| Crystal | Symmetry | Case | Method | Remark | Result |
|---|---|---|---|---|---|
| Hf6PtAl2 | #189 | after r2SCAN structural relaxation | DFT-r2SCAN | - | ⟨vF⟩ 4.37 ×10⁵ m/s |
| gaseous Zn(dmae) | - | name: (2-dimethylaminoethoxo)zinc | ωB97M-V//ωB97X-D3(BJ) | - | anion energy at the rearranged equilibrium geometry minus that at the neutral geometry -0.50 eV |
| amorphous InGaZnO4 of low density (4.75 g/cm³) | - | O atom (of a hydroxyl; neighbours Zn at 2.00 Å (which has 4 O), Zn at 2.01 Å (4 O), Zn at 2.06 Å (4 O); H at 0.998 Å; 1.0 Å from the defect) at interstitial H (charge -1; as a hydroxyl; nearest metals Zn at 2.4 Å, Zn at 2.4 Å, Zn at 2.5 Å, Zn at 2.5 Å and Ga at 2.6 Å) | HSE06 on r²SCAN geometries | such values missed their lab check; a learned potential made the glass; it may ionize in a larger cell; metals trap two of the electrons, and in HSE06 such forms are almost never as stable as charge +1 | ¹⁷O NMR quadrupolar coupling parameter C_Q -4.60 MHz; quadrupole asymmetry parameter η 0.61 |
| loss of H⁻ from GaHCl2 on gas-phase electron attachment to leave neutral GaCl2 | - | - | PBE0-D3(BJ)//ωB97X-D3(BJ) | not checked against measurements | minimum energy thermochemically required for the reaction at 0 K 2.55 eV |
| the reaction CH3C(CH2)NH2* → CH3C(CH)NH2* + H* on Al/Ni-terminated NiAl(110) | - | - | r²SCAN+rVV10//rev-vdW-DF2 | not checked against measurements | ΔEr (each adsorbed species calculated separately) -0.20 eV |
| isolated Re atom on a suspended pristine InSe monolayer | - | transition state for permeation through the layer | r²SCAN+rVV10 | - | out-of-plane distance from the centre plane of the sheet 4.56 Å; net atomic charge of Re from Bader analysis 0.39 e; nearest-neighbour Re–Se distance 2.75 Å; sheet deformation energy 0.11 eV |
| H-covered Si(001)-2×1 | - | reaction Si2H6(g) + H* → Si2H5* + H2(g) (exchange with a surface group; the molecule's Si atom gives one of its own H atoms to the leaving group, and takes the surface's) at a surface Ge atom next to Ge, periodic surface cell, 2.36 nm² | transition-state theory on ωB97M-V//r²SCAN+rVV10 | not checked against measurements | log10 r (r in s⁻¹ per free site), from the gas phase at 1 Torr and 400 °C -10.3; log10 r (r in s⁻¹ per free site), from the gas phase at 1 Torr and 600 °C -7.1; log10 r (r in s⁻¹ per free site), from the gas phase at 1 Torr and 800 °C -4.9; log10 r (r in s⁻¹ per free site), from the gas phase at 1 Torr and 1000 °C -3.5; common logarithm of the rate constant in s⁻¹ for the adsorbed reactant to cross the barrier at 400 °C -3.1; common logarithm of the rate constant in s⁻¹ for the adsorbed reactant to cross the barrier at 600 °C 0.8 |
| magnesium-doped P6₃mc GaN with 2.08% substitution on the gallium sublattice (9.2×10²⁰ dopant atoms/cm³) | - | periodic neutral impurities, r2SCAN lattice of the undoped host, spin-orbit coupling neglected | DFT-r2SCAN | the same calculation in HSE06 missed its lab check | increase in the optical gap ΔEg,opt 0.247 eV; hole optical effective mass 1.56 m_e; bare plasma energy 0.899 eV |
| (101)-oriented α-cristobalite SiO2 with a single-silanol surface concentration of 4.9 × 10¹⁴ cm⁻² | - | O atom (in C2H8GaHfO3; bonded to H and Hf; accepting an H bond from O) of the adsorbed product of the step Hf-O-H* + GaMe3 → Hf-O-GaMe2* + CH4 (earlier: HfCl4 binds at O-H and loses Cl as HCl, then H2O replaces the grafted group's Cl with OH, releasing HCl (three times)), at a coverage of 0.61/nm² | r²SCAN+rVV10 | the product may have lower forms | length of the O–H bond 0.96 Å; length of the O–Hf bond 1.99 Å; hydrogen-bond distance to the H of the donor O–H group 1.87 Å; z − z(top heavy atom of the adsorbate-free surface) 1.6 Å |
| loss of F⁻ from MoF4Cl2 on gas-phase electron attachment to leave neutral MoF3Cl2 | - | - | CCSD(T)//ωB97X-D3(BJ) | not checked against measurements; some of this molecule's thresholds have a large triples correction | minimum energy thermochemically required for the reaction at 0 K -0.12 eV |
| In-doped layered hexagonal Ga0.75Sc0.25N (4.17% of cation sites, layers held flat) | - | cell and ions relaxed to zero stress, single Ga34Sc12In2N48 SQS cell | DFT-r2SCAN | not checked against measurements | lattice parameter a 3.433 Å; cell length c 4.619 Å |
| diamond cubic Si | - | Ga-N pair (GaSi–NSi), charge 0, atom: N with 3 Si at 1.87 to 1.88 Å, part of the defect | HSE06 ΔSCF on r²SCAN geometries | such values missed their lab check; one k-point can split like atoms by about 0.3 eV | ΔEB(N 1s) relative to N_Si (q = -1) 0.95 eV |
| amorphous HfO2 with 6.7 OH per nm² | - | reaction [C6H5N]H* + Hf(NEtMe)4 → [C6H5N]Hf(NEtMe)3* + HNEtMe (Hf(NEtMe)4 = tetrakis(ethylmethylamido)hafnium) at a full inhibitor layer of aniline (bound by aniline + OH* → C6H6N* + H2O; 4.2 per nm²), 1.19 nm² cell, gas at 10 Pa | transition-state theory on optB88-vdW//r²SCAN+rVV10 | not checked against measurements; a higher saddle may lie on the way; an unconfirmed saddle; crowded by its periodic images; one patch of a glass that a learned potential made; with estimated vibrations | decadic logarithm of the rate coefficient in s⁻¹ for reaction out of the adsorbed state at 250 °C -12.7 |
| solid Cu(C7H10F6NO2)2 (C7H10F6NO2 has SMILES COCCNCC([O-])(C(F)(F)F)C(F)(F)F) | - | molecular crystal, space group P-1, Z = 3 in the primitive cell | r²SCAN-D4//rev-vdW-DF2 | the same calculation in rev-vdW-DF2 missed its lab check on differences between like compounds; melting and decomposition are ignored; this method overstates metal-organics' vapor pressures, on average over tenfold | log₁₀(P_sat/Pa) at 25 °C -6.2; log₁₀(P_sat/Pa) at 150 °C 1.2; log₁₀(P_sat/Pa) at 200 °C 3.1; log₁₀(P_sat/Pa) at 250 °C 4.6; equilibrium sublimation temperature at p = 1 Torr 446 K |
| excess Mo atom dissolved in porous OSG (SiCOH) at two methyl groups per three Si | - | charge q = 0, average of all cells | DFT-r2SCAN | the glass is a bond-switching model; a saddle is unconfirmed | Bader charge on the molybdenum (Mo) atom at the migration transition state 0.56 e; N↑ − N↓ at the saddle point of migration 4 μB; distance from Mo to its nearest atom at the transition state of migration 1.83 Å; strain energy of the amorphous host at the migration saddle point 4.43 eV |
| amorphous phase of In-Ga-Zn-O with 3:1:1 cation stoichiometry | - | O atom (bonded to 2 In and 1 Zn; 3.33 Å from the defect) at an O vacancy holding two H (charge +2; as one H on metal and a hydroxyl; the missing O was bonded to 3 In; nearest metals In at 1.8 Å, In at 2.5 Å, In at 2.7 Å, Zn at 3.3 Å and In at 3.5 Å) | DFT-r2SCAN | not checked against measurements; a learned potential made the glass; without the cell's charged background, about 0.2 eV higher per unit of positive charge; with the core hole its sign may differ | initial-state chemical shift of the O 1s binding energy from its mean in the defect-free film -0.63 eV; initial-state ΔBE(O 1s) vs. the same atom without the defect -0.33 eV |